First-principles data

| Crystal | Case | Method | Shortest Sb-H distance (center to ligand) [Å] | Longest Sb-H distance (center to ligand) [Å] | Sb-N distance [Å] | H-Sb-H angle [degrees] | Smallest H-Sb-N angle [degrees] | Largest H-Sb-N angle [degrees] |
|---|---|---|---|---|---|---|---|---|
| gaseous SbH2(NHtBu) | name: (tert-butylamido)dihydridoantimony | ωB97X-D3(BJ) | 1.705 | 1.715 | 2.015 | 91 | 96 | 100 |